DFT results

According to HSE06 (relaxed in HSE06), a single N-for-O substitution in amorphous-phase InGaZnO4 (O site with Ga, Zn and In neighbors at 1.89, 1.95 and 2.12 Å in the pristine host, Fermi level at the CBM, relative to ½N2 and ½O2) (remark: a learned potential made the glass; not checked against measurements, and a related check on crystals missed; one site in one model; includes a lasting rearrangement of the glass) has a charged-state formation energy (q = +1) of 5.70 eV.